At the r2SCAN with independent particles and HSE06's gap level, yttrium scandium gallium garnet (Y$_{3}$Sc$_{2}$Ga$_{3}$O$_{12}$) (gap: HSE06, wavelength: 589, thickness: 500) shows a spread of the absorption onset energy E$_{onset}$ between polarisations of 0.00 eV, a linear absorption coefficient at a wavelength of 589 nm of 0.00 per μm, a photovoltaic efficiency limit for an absorber thickness of 500 nm of 0.0 %, an electronic contribution to the relative permittivity at the independent-particle level of 3.62 and an Abbe value of 47.3.
According to r²SCAN, a (1 3 3) slab of orthorhombic W$_{2}$Si (Fddd, orthorhombic) has a specific surface energy of 2.72 J/m2.
At the optB86b-vdW level, PSe2 (C2) shows an E$_{form}$ of 0.00 eV atom⁻¹.
According to r²SCAN, a (0 0 1) slab of barytocalcite barium calcium carbonate has a specific surface energy of 0.57 J/m2.